## ordered HfSe1.5S0.5 (space group P-3m1, #164)
r2SCAN+rVV10 results
energy of formation: -1.6 eV per atom